Calculated properties

1. BiSiF7 (space group P21): DFT (r2SCAN) elastic constant C44 25.7 GPa, elastic constant C55 33.8 GPa, elastic constant C66 65.4 GPa, elastic constant C15 11.0 GPa, elastic constant C25 8.7 GPa, elastic constant C35 -6.8 GPa
2. Mn2VSe6 (space group C2/m, #12): r²SCAN+rVV10 elastic constant C44 22.1 GPa, elastic constant C55 21.5 GPa, elastic constant C66 17.2 GPa, elastic constant C15 12.1 GPa, elastic constant C25 4.1 GPa, elastic constant C35 18.4 GPa
3. CaZn4 (space group I4/mmm, #139): DFT (r2SCAN) elastic constant C11 70.2 GPa, elastic constant C12 54.6 GPa, elastic constant C13 58.7 GPa, elastic constant C33 82.1 GPa, elastic constant C44 29.3 GPa, elastic constant C66 27.3 GPa
4. CaLa2ZrAs4 (space group P2/m, #10): r²SCAN+rVV10 elastic constant C44 60.6 GPa, elastic constant C55 60.7 GPa, elastic constant C66 48.6 GPa, elastic constant C15 -21.2 GPa, elastic constant C25 20.5 GPa, elastic constant C35 -2.2 GPa